DFT results

Calculations on orthorhombic Ho₃Ru₂Ge₃ in Cmcm with DFT-r2SCAN yield a ΔEf of -0.86 eV per atom.